First-principles data

* antipolar orthorhombic (Pbca) ZrO2 with Ce on 12.5% of the cation sites, clamped to the polar phase's (111) plane at -2% biaxial strain, in its own lowest orientation, one quasi-random Zr28Ce4O64 cell: DFT-LDA (remark: not checked against measurements) pseudocubic lattice parameter, shortest axis 5.022 angstrom, intermediate axis length of the pseudocubic unit cell 5.062 angstrom, largest of the three pseudocubic cell lengths 5.197 angstrom
* antipolar orthorhombic (Pbca) HfO2 with Ca on 6.25% of the cation sites and compensating vacancies on 3.12% of the O sites, clamped to the polar phase's (001) plane at +2% biaxial strain, in its own lowest orientation, one quasi-random Hf30Ca2O62 cell: GGA-PBEsol (remark: not checked against measurements) pseudocubic lattice parameter, shortest axis 4.929 angstrom, intermediate axis length of the pseudocubic unit cell 5.122 angstrom, largest of the three pseudocubic cell lengths 5.343 angstrom
* polar orthorhombic Hf<sub>0.5</sub>Zr<sub>0.5</sub>O<sub>2</sub> (space group 29) with cation-site Er at 6.25% and compensating O vacancies on 1.56% of the O sublattice, clamped to the polar phase's (001) plane at 0% biaxial strain, in its own lowest orientation, one quasi-random Hf15Zr15Er2O63 cell: r²SCAN+rVV10 (remark: not checked against measurements) pseudocubic lattice parameter, shortest axis 5.054 angstrom, intermediate axis length of the pseudocubic unit cell 5.090 angstrom, largest of the three pseudocubic cell lengths 5.261 angstrom
* antipolar orthorhombic (Pbca) HfO2 with Mg on 6.25% of the cation sites and Mo on 6.25% of the cation sites, stress-free, one quasi-random Hf28Mg2Mo2O64 cell: r²SCAN (remark: not checked against measurements) pseudocubic lattice parameter, shortest axis 4.986 angstrom, intermediate axis length of the pseudocubic unit cell 5.053 angstrom, largest of the three pseudocubic cell lengths 5.210 angstrom
* polar orthorhombic ZrO<sub>2</sub> (space group 29) with cation-site La at 6.25% and compensating O vacancies on 1.56% of the O sublattice, clamped to the polar phase's (001) plane at 0% biaxial strain, in its own lowest orientation, one quasi-random Zr30La2O63 cell: r²SCAN (remark: not checked against measurements) pseudocubic lattice parameter, shortest axis 5.099 angstrom, intermediate axis length of the pseudocubic unit cell 5.144 angstrom, largest of the three pseudocubic cell lengths 5.317 angstrom
* Ti-substituted Hf<sub>0.75</sub>Zr<sub>0.25</sub>O<sub>2</sub> with the tetragonal P42/nmc structure and an Ti cation fraction of 6.25%, stress-free, one quasi-random Hf23Zr7Ti2O64 cell: r²SCAN (remark: not checked against measurements) pseudocubic lattice parameter, shortest axis 5.062 angstrom, intermediate axis length of the pseudocubic unit cell 5.065 angstrom, largest of the three pseudocubic cell lengths 5.220 angstrom
* Hf<sub>0.5</sub>Zr<sub>0.5</sub>O<sub>2</sub>:Sn (Pca2₁, Sn on 6.25% of cation sites), clamped to the polar phase's (001) plane at -2% biaxial strain, in its own lowest orientation, one quasi-random Hf15Zr15Sn2O64 cell: DFT-LDA (remark: not checked against measurements) pseudocubic lattice parameter, shortest axis 4.896 angstrom, intermediate axis length of the pseudocubic unit cell 5.097 angstrom, largest of the three pseudocubic cell lengths 5.219 angstrom
* antipolar Pbca-HfO<sub>2</sub> with 6.25% of the host cations replaced by terbium and 1.56% of the oxygen sites left vacant to compensate, stress-free, one quasi-random Hf30Tb2O63 cell: GGA-PBEsol (remark: not checked against measurements) pseudocubic lattice parameter, shortest axis 5.025 angstrom, intermediate axis length of the pseudocubic unit cell 5.070 angstrom, largest of the three pseudocubic cell lengths 5.234 angstrom